DFT results

DFT-r2SCAN run on CuAu4 (R-3m), neutral Cu vacancy, Cu-rich finished: energy of formation = 0.55 eV
DFT-r2SCAN run on monoclinic Ag2Ba2Te3 (C2/m, monoclinic), neutral silver monovacancy, Ag-rich finished: energy of formation = 0.71 eV
DFT-r2SCAN run on CuPt-ordered Ga0.5Al0.5As, neutral gallium monovacancy, Ga-rich finished: energy of formation = 4.09 eV
r²SCAN+rVV10 run on orthorhombic CsBF4 (Pnma, orthorhombic), neutral boron monovacancy, B-rich finished: energy of formation = 13.83 eV
r²SCAN+rVV10 run on trigonal PdCu2Te6 (P-31m, trigonal), neutral copper monovacancy, Cu-rich finished: energy of formation = 0.85 eV
DFT-r2SCAN run on rhombohedral CeSrN2 (R-3m, rhombohedral), neutral nitrogen monovacancy, N-rich finished: energy of formation = 3.03 eV
r²SCAN+rVV10 run on orthorhombic PdBaS2 (Cmcm, orthorhombic), neutral palladium monovacancy, Pd-rich finished: energy of formation = 1.47 eV
DFT-r2SCAN run on olivine-type Mg2GeSe4, neutral magnesium monovacancy, Mg-rich finished: energy of formation = 4.71 eV
DFT-r2SCAN run on orthorhombic CuRh2Sr2 (Immm, orthorhombic), neutral strontium monovacancy, Sr-rich finished: energy of formation = 2.03 eV
DFT-r2SCAN run on monoclinic Pt2Ca2Ge (C2/c, monoclinic), neutral calcium monovacancy, Ca-rich finished: energy of formation = 2.41 eV
DFT-r2SCAN run on orthorhombic Ac3TlO6 (Cmc21, orthorhombic), neutral oxygen monovacancy, O-rich finished: energy of formation = 2.11 eV
r²SCAN+rVV10 run on orthorhombic Ba4KO5 (Immm, orthorhombic), neutral oxygen monovacancy, O-rich finished: energy of formation = 0.82 eV
DFT-r2SCAN run on monoclinic VSiO3 (C2/c, monoclinic), neutral oxygen monovacancy, O-rich finished: energy of formation = 5.56 eV
r²SCAN+rVV10 run on monoclinic CdTl2Te2 (P21/c, monoclinic), neutral tellurium monovacancy, Te-rich finished: energy of formation = 1.93 eV
DFT-r2SCAN run on orthorhombic AlNaK2As2 (Ibam, orthorhombic), neutral aluminum monovacancy, Al-rich finished: energy of formation = 3.97 eV
DFT-r2SCAN run on cubic ZrO2 (Fm-3m, cubic), neutral oxygen monovacancy, O-rich finished: energy of formation = 6.14 eV